First-principles data

r²SCAN predicts that FeIrAl2 (Fm-3m) has a mean Bader charge (Fe) of -0.75 e, a mean Bader charge (Ir) of -3.54 e and a mean Bader charge (Al) of 2.15 e.